First-principles data

Task: estimate the ωB97X-D3(BJ) result for gaseous Sc(NMe2)3 (name: tris(dimethylamido)scandium).
Answer: ZPE correction 6.663 eV

Q: What does ωB97X-D3(BJ) give for gaseous TiCl3(hmds)⁻ (doublet, anion of: (bis(trimethylsilyl)amido)trichlorotitanium)?
A: The ZPE correction is 6.369 eV.